compound, space group, case, method, remark, result
Si, -, "S-vacancy complex (VSi–SSi), charge +1, spin 1/2, about Cs symmetry, nucleus: Si with 4 Si at 2.35 to 2.36 Å, 3.83 Å from the atom with the most spin, mean of 2 alike", HSE06, -, Voronoi spin population of the atom 0.037 electrons; site-projected net spin of s character (PAW sphere) 0.003 electrons; p-orbital spin population in the atom's PAW sphere 0.014 electrons; d-orbital spin population in the atom's PAW sphere 0.001 electrons
4H-SiC, -, "Co interstitial (Co_i), 4H polytype, charge +1, spin 1, about C3v symmetry, nucleus: C with 4 Si at 1.89 to 1.95 Å and 1 Co at 2.29 Å, 2.29 Å from the atom with the most spin, mean of 3 alike", r2SCAN on HSE06 geometries, -, Voronoi spin population of the atom 0.049 electrons
monoclinic HfO2, P21/c, "H-Mg pair (H_i–Mg_Hf), charge 0, spin 1/2, about C1 symmetry, nucleus: Hf with 7 O at 2.04 to 2.27 Å, 2.1 Å from the atom with the most spin", r2SCAN on HSE06 geometries, this charge is never the stable one, Voronoi spin population of the atom -0.009 electrons